Simulation summary

WC gives a neutral Zn vacancy (next to 3 S and 1 Se) in Mg2Zn3S4Se (space group Cm) (30-atom cell) (remark: doubtful: the moment doesn't fit the electron count, so bands are partly filled on this k-mesh) a total spin moment m_s of the cell of 1.483 μB and a largest single-site spin moment (m_max) of 0.427 μB.

HISS gives a neutral zinc-on-gold antisite defect (15-fold site) in CaAu6Zn6 (space group P6/mmm, hexagonal) (39-atom supercell) an average DOS within approximately ±0.4 eV of the Fermi level of 0.272 states/eV per atom.

r2SCAN predicts that Al substituting for Pb (site 3 of 3) in Pb3Bi2S6 (space group C2/m) (8.33% Al) has an a of 13.46 angstrom, a unit cell dimension b of 4.161 angstrom, a cell parameter along the c axis of 20.79 angstrom and a volumetric strain based on volume per atom of -1.120 %.

PBEsol+DMFT gives Fe4Pt5Ni (space group P4/mmm, tetragonal) a largest paramagnetic-state d-shell local moment at long times of 2.664 μB and an instantaneous d-shell moment (maximum over sites) of 2.872 μB.

PBEsol gives Ti3ZnN (space group P63/mmc, hexagonal) an atomic volume of 13 A^3/atom.

PBEsol predicts that the (010) surface of Pt2GeSi2 (space group P21/m) (5.4 Å film) has an average nearest-neighbor distance ⟨d_NN⟩ of 2.356 angstrom, a film thickness measured between the outermost atomic centers of 3.682 angstrom and a shortest interatomic distance of 2.325 angstrom.

LDA gives the (100) surface of In4SbSe3 (space group I4/mmm) (5.9 Å film) (remark: doubtful: it includes the strain energy of another functional's geometry) a surface energy of 0.4 J/m².

r2SCAN gives substitutional palladium on the cobalt site in Co2ZnGe (space group P4/mmm, tetragonal) (1/16 substitution) a substitutional energy of -1.1 eV.

r2SCAN gives Ge4Si9C (space group Cm, monoclinic) an average DOS within approximately ±0.4 eV of the Fermi level of 0.059 states/eV per atom.

HSE06 predicts that a (001)-cut slab of HfGe (approximately 10 Å thick, with Si on the outermost Ge sites) has a calculated energy band gap of 0.0 eV.

r2SCAN gives substitutional oxygen on the nitrogen site in CaCo2B2N (space group I4/mmm, tetragonal) (1/5 substitution) an average DOS within approximately ±0.4 eV of the Fermi level of 0.440 states/eV per atom, a spin polarisation near the Fermi level of -55.91 %, a total spin moment m_s of the cell of 3.492 μB and a largest single-site spin moment (m_max) of 0.673 μB.

PBEsol predicts that substitutional gallium on the tantalum site in cubic perovskite KTaO3 (1/8 substitution) (remark: doubtful: the moment doesn't fit the electron count, so bands are partly filled on this k-mesh) has a calculated largest gap near E_F of 1.989 eV and a calculated gap between the highest occupied and lowest unoccupied levels of 0.000 eV. In the lab, undoped KTaO3 (perovskite, Pm-3m) shows a band gap of 3.6 eV.

HSE06 predicts that substitutional palladium on the copper site (site 3 of 3) in TiCu3Zn4 (space group P4/mmm, tetragonal) (1/12 substitution) has an average DOS within approximately ±0.4 eV of the Fermi level of 0.416 states/eV per atom.

PBEsol+D4 predicts that the (11-20) surface of Li2UN2 (space group P-3m1) (5.2 Å film) has a magnetic moment of 0.1 μB/atom.

PBEsol predicts that NiPt3Si4 (space group Pm) has a speed of sound (longitudinal, polycrystalline) of 5.221 km/s, a transverse acoustic velocity v_T in polycrystalline form of 2.709 km/s and an elastic Debye temperature θ_D of 373.3 K.

optB88-vdW gives a sheet of HfZrS2Te2 (space group C2/m) (1 layer) an average DOS within approximately ±0.2 eV of the Fermi level of 0.128 states/eV per atom.